| Formula | Space group | Theory | Result |
|---|---|---|---|
| Rb2GaF5 | P4/mmm | HSE06 hybrid DFT | elastic stiffness constant C33 91.09 GPa; elastic stiffness constant C44 10.91 GPa; ν_VRH 0.271; longitudinal sound speed in the polycrystalline material 3.416 km/s; transverse elastic wave velocity in the polycrystal 1.915 km/s; Debye temperature (elastic) 236.2 K |
| Rb2Na3LiH6 | C2 | WC | hole eff. mass (directional harmonic avg.) 1.232 m_e |